First-principles data

Formula & Functional & r(C···H) of the scissile bond in the transition structure [Å] & Transition-state imaginary-mode wavenumber with immobile slab atoms, sign dropped [cm⁻¹] & q_ads(TS), net Bader charge [e] & Zero-point energy correction to the forward activation energy [eV] \\
\hline
the reaction CHNC(CH3)NC* → CNC(CH3)NC* + H* on Ru(0001) & rev-vdW-DF2 & 1.50 & 703 & -1.05 & -0.14 \\